{"compound": "AlLaOSe₂", "space_group": "P4/nmm", "method": "PBEsol", "calculated smallest direct gap [eV]": 1.156}